KRb2Ag3O6 (P2/m)
functional: r2SCAN-L
energy of mixing from RbAgO2 and KAgO2 in the Pmmm structure: 2.292 meV/atom